DFT results

Within SCAN+rVV10, SrAg3AlGa (space group #194) is found to have an energy of mixing from SrAg3Ga2 and SrAg3Al2 in the P6/mmm structure of 3.511 meV/atom.